Simulation summary

According to r2SCAN, glassy NiNbSi (atomic ratio Ni:Nb:Si = 52:19:29) (remark: a learned potential made the glass; this method failed its lab check) has a total thermal conductivity at 300 K of 4.64 W/(m K), an electronic thermal conductivity at 300 K of 3.90 W/(m K) and a vibrational thermal conductivity at 300 K of 0.74 W/(m K).
According to r2SCAN, glassy ZrNi (atomic ratio Zr:Ni = 65:35) (remark: a learned potential made the glass; this method failed its lab check) has a total thermal conductivity at 300 K of 5.11 W/(m K), an electronic thermal conductivity at 300 K of 4.49 W/(m K) and a vibrational thermal conductivity at 300 K of 0.62 W/(m K).
At the r2SCAN level, glassy NiCuP (atomic ratio Ni:Cu:P = 51:30:19) (remark: a learned potential made the glass; this method failed its lab check) shows a total thermal conductivity at 300 K of 6.28 W/(m K), an electronic thermal conductivity at 300 K of 5.45 W/(m K) and a vibrational thermal conductivity at 300 K of 0.83 W/(m K).